pyrochlore Lu2Zr2O7 (Fd-3m) by r²SCAN -> formation energy from the elements -3.7 eV/atom
IrRu₃Sc₄ (Im3̄m) by revTPSS (remark: doubtful: it includes the strain energy of another functional's geometry) -> formation energy from the elements -0.6 eV/atom
AlGa₂Ta (I4/mmm) by GGA-PBEsol -> formation energy from the elements -0.2 eV/atom
TlWOBr₄ (C2/m) by optB86b-vdW (remark: doubtful: it includes the strain energy of another functional's geometry) -> formation energy from the elements -1.2 eV/atom
AlGa₃In₂Sb₆ (Pmm2) by r²SCAN -> formation energy from the elements -0.2 eV/atom
Ni₂RuW (I4̄m2) by PET-OMat-S (machine-learned potential) -> formation energy from the elements 0.0 eV/atom
AlGaBaSe₄ (P4/nbm) by rev-vdW-DF2 -> formation energy from the elements -1.2 eV/atom
Sn₂Al₂SeS₃ (Fmm2) by TM -> formation energy from the elements -0.7 eV/atom
B₆P₂AsSb₃ (P3m1) by PET-OMat-S (machine-learned potential) -> formation energy from the elements 0.2 eV/atom
WSnCu₆SeS₇ (R3m) by GGA-PBEsol -> formation energy from the elements -0.4 eV/atom
TiZr₄WN₆ (P4mm) by r²SCAN -> formation energy from the elements -1.6 eV/atom
CdInCsBr₆ (P312) by HSE -> formation energy from the elements -1.3 eV/atom
CuMoTi (P4/nmm) by r²SCAN -> formation energy from the elements -0.2 eV/atom
Hg₃Cd₃Se₅Te (P3m1) by DFT-LDA -> formation energy from the elements -0.3 eV/atom
Al₂Cu₅Au (I4/mmm) by PBEsol+D3(BJ) -> formation energy from the elements -0.2 eV/atom
Ca₃BN₃ (P4/mmm) by MACE-MPA-0 (machine-learned potential) -> formation energy from the elements -1.1 eV/atom
ZnCd₃Se₂Te₂ (P3m1) by vdW-DF2 -> formation energy from the elements -0.5 eV/atom
InZnTiHf (P4mm) by SCAN (remark: doubtful: it includes the strain energy of another functional's geometry) -> formation energy from the elements -0.3 eV/atom
GaAl5P3As3 (P3m1) by WC (remark: doubtful: it includes the strain energy of another functional's geometry) -> formation energy from the elements -0.5 eV/atom
ordered SrTe₀.₂₅Se₀.₇₅ (R3̄m) by DFT-LDA -> formation energy from the elements -2.0 eV/atom
Al₃B₂P₅ (R3m) by r²SCAN -> formation energy from the elements -0.4 eV/atom
V3C (Cmcm) by HSE -> formation energy from the elements -0.5 eV/atom
AlSH (P6̄m2) by GGA-PBEsol -> formation energy from the elements -0.2 eV/atom
Zn₂ScMg (Fm3̄m) by GGA-PBEsol -> formation energy from the elements -0.3 eV/atom